Compound	Space group	System	Method	Remark	Result
MgTiO3	P-1	(100) surface, 10.0 Å film	WC	doubtful: it includes the strain energy of another functional's geometry	γ_surf 0.80 J m⁻²
scandium aluminum nitride ScAlN2	Pm, monoclinic	P_N (site 3 of 6), 1/12 substitution	DFT-HSE06	doubtful: it includes the strain energy of another functional's geometry	ΔE_sub 4.36 eV
Hf4S7Se3Sn	P3m1, trigonal	Bi_Hf (site 3 of 4), 1/12 substitution	r²SCAN+D3(BJ)	-	calculated maximum gap around the Fermi energy 0.656 eV; calculated HOMO-LUMO energy gap ΔEHL 0.000 eV
hafnium titanium indium carbide Hf2TiInC	P2/m, monoclinic	Na_Hf, 1/12 substitution	DFT-HSE06	-	density of states N(E) averaged over approximately EF ± 0.4 eV 0.456 states/eV per atom
BiCaClS2	C2/m, monoclinic	Ge_Bi, 1/6 substitution	DFT-HSE06	-	calculated HOMO-LUMO energy gap ΔEHL 1.424 eV; total magnetic moment per cell 1 μ_B; largest local spin magnetic moment μ_spin 0.286 μ_B
intermetallic NbIrZn	P-62m, hexagonal	Ga_Zn, 1/9 substitution	vdW-DF3-opt1	doubtful: it includes the strain energy of another functional's geometry	ΔE_sub -0.62 eV
Sr4GaBi	C2/c	Pb substituting for Bi, 1 in 4	DFT (LDA)	doubtful: it includes the strain energy of another functional's geometry	ΔE_sub 0.75 eV
Ge2O8TiZr	I-4, tetragonal	-	DFT (LDA)	doubtful: it includes the strain energy of another functional's geometry	formation energy referenced to the I41/a phases of ZrGeO4 and TiGeO4 14.21 meV/atom
RhCoCuAl3	Amm2	(010) surface, 4.1 Å film	DFT (LDA)	-	E_vac − EF 4.77 eV
AsGa2Sb	Cm, monoclinic	-	DFT (LDA)	-	calculated HOMO-LUMO energy gap ΔEHL 0.000 eV
cesium sodium copper sulfide CsNa2CuS2	I4mm, tetragonal	neutral V_Cu, 30-atom cell, μi = μi(pure element)	MACE-MPA-0 (machine-learned potential)	-	formation energy E_f 0.69 eV
CaYO2Cl	C2/m	(010) surface, 3.9 Å film	r²SCAN+D3(BJ)-ATM	-	γ_surf 0.89 J m⁻²